Computed values

compound & space group & system & functional & result \\
\hline
ScIn$_{3}$N$_{4}$ & Pm$\bar{3}$m, no. 221 & ε_[111] = -1.2%, uniaxial & PET-MAD-S 1.6 (machine-learned potential) & energy difference ΔE with respect to the unstrained lattice 1.831 meV per atom; applied uniaxial stress (σ > 0 for tension) -3.933 GPa \\
Hf2VCN2 & Immm & -2.4% biaxial strain in the (001) plane & PET-MAD-S 1.6 (machine-learned potential) & energy difference ΔE with respect to the unstrained lattice 21.39 meV per atom; average in-plane stress (σ$_{xx}$ + σ$_{yy}$)/2 (tensile > 0) -13.72 GPa \\
LaGa$_{2}$ & P6/mmm, no. 191 & ε$_{biax}$ = -1.5% in the (0001) plane & PET-OMat-S (machine-learned potential) & energy difference ΔE with respect to the unstrained lattice 4.830 meV per atom; average in-plane stress (σ$_{xx}$ + σ$_{yy}$)/2 (tensile > 0) -2.312 GPa \\
2H-copper indium oxide & P6$_{3}$/mmc, no. 194 & -3% (0001) biaxial strain, out-of-plane dimension fixed & PET-OMAD-S (machine-learned potential) & energy difference ΔE with respect to the unstrained lattice 21.06 meV per atom; average in-plane stress (σ$_{xx}$ + σ$_{yy}$)/2 (tensile > 0) -8.717 GPa \\